DFT results

We ran optB88-vdW on rev-vdW-DF2 geometries on an ordered monolayer of the alkyne C8H6 (R-C≡CH → RCC* + ½ H2, R = phenyl) on bare Ir(111) surface (molecules packed at 4.49 per nm², 2 to a cell) (remark: this kind of calculation missed its lab check; such changes were mostly too negative; noisy by about 0.05 eV) and found that its Φ_coated − Φ_uncoated is -2.43 eV.